| Formula | Case | Theory | Remark | Zero-point correction to the co-adsorption energy of both molecules before reaction [eV] |
|---|---|---|---|---|
| a-SiO2 with 4.1 OH/nm² | etch step (*O)2Si(OH)2 + HF(g) + NH3(g) → (*O)2SiF(OH) + H2O(g) + NH3(g) (HF replacing OH, with NH3 as the proton's relay), 1.45 nm² cell, Si site starting with 1.60, 1.63, 1.64 and 1.64 Å bonds to O | r2SCAN+rVV10 | a proton is already shared or passed in the adsorbed state; one patch of a glass that a learned potential made; one site of one small amorphous model; the surface is metastable, as it has a lower form | 0.16 |